## Mg2Pd3Sb in P-3m1, neutral Mg-on-Sb antisite, 36-atom cell, from the pure elements
vdW-DF2 results
remark: doubtful: it includes the strain energy of another functional's geometry
E_f: -2.10 eV

## tetragonal La2VPt3Si4 (lanthanum vanadium platinum silicide) in P-4m2, no. 115, neutral Si_Pt center (5-fold site), pure-element reservoirs, 30-atom supercell
HSE06 hybrid DFT results
remark: doubtful: it includes the strain energy of another functional's geometry
E_f: 1.86 eV